1. Cs2PaF7 (space group C2/c): r2SCAN C44 10.3 GPa, C55 19.7 GPa, C66 9.6 GPa, C15 -4.2 GPa, C25 4.9 GPa, C35 -3.5 GPa
2. hexagonal rhodium zirconium antimonide Rh2ZrSb (space group P63/mmc): r2SCAN ε2 at 3 eV excluding the intraband (Drude) term 21, ε2 at 5 eV excluding the intraband (Drude) term 10
3. triclinic C18H9BBrF2N3 (space group P-1): r²SCAN+rVV10 average volume per atom 10.4 Å^3/atom
4. tetragonal Ca2Ag5Zn2Al intermetallic (space group P4/mbm): r2SCAN resistivity × MFP, worst axis 21.6 ×10⁻¹⁶ Ω m²
5. CsNa2CrO4 (space group I-42m): r²SCAN+U mean atoms-in-molecules (AIM) basin volume for Cs 32.4 Å3, mean atoms-in-molecules (AIM) basin volume for Na 9.4 Å3, mean atoms-in-molecules (AIM) basin volume for Cr 7.9 Å3, mean atoms-in-molecules (AIM) basin volume for O 18.3 Å3
6. monoclinic La5Cu2Zn5 intermetallic (space group C2/m): r2SCAN volume-normalised absorption cross-section of a small spherical particle in water over 400–700 nm 26 μm²/μm³, volume-normalised absorption cross-section of a small spherical particle in water over 700–1350 nm 4.6 μm²/μm³
7. monoclinic BaSr5Au4 intermetallic (space group C2/m): r2SCAN reflectance (λ = 450 nm) 36 %, reflectance (λ = 550 nm) 65 %, reflectance (λ = 633 nm) 67 %, reflectance (λ = 650 nm) 67 %
8. rhombohedral iron platinum oxide FePtO2 (space group R-3m): r2SCAN average spin moment ms per Fe site including the moments it induces 4.74 μ_B
9. tetragonal neodymium manganese oxide NdMnO4 (space group I41/amd): r²SCAN+U minimum Mn–O interatomic distance 1.69 angstrom, minimum Nd–O interatomic distance 2.42 angstrom
10. monoclinic titanium triselenide (space group P21/m): r²SCAN+rVV10 hole density-of-states effective mass 1.5 m0, NV (300 K) 4.7e+19 per cm³, energy spacing of the two uppermost valence bands 0.00 eV
11. roubaultite (Cu2U3O8(CO3)2(OH)2·4H2O): r²SCAN+rVV10 C11 129 GPa, C12 30.1 GPa, C13 30.5 GPa, C22 71.8 GPa, C23 42.8 GPa, C33 64.5 GPa
12. monoclinic C4H2KN3O (space group P21/c): r²SCAN+rVV10 mean atoms-in-molecules (AIM) basin volume for K 19.7 Å3, mean atoms-in-molecules (AIM) basin volume for C 8.8 Å3, mean atoms-in-molecules (AIM) basin volume for O 16.6 Å3, mean atoms-in-molecules (AIM) basin volume for N 20.5 Å3, mean atoms-in-molecules (AIM) basin volume for H 3.3 Å3